Simulation summary

formula; space group; case; theory; energy difference ΔE with respect to the unstrained lattice [meV/atom]; mean biaxial stress (tension positive) [GPa]
InAl11O17; P6_3/mmc; -1% biaxial strain in the (10-10) plane; PBEsol; 2.132; -3.216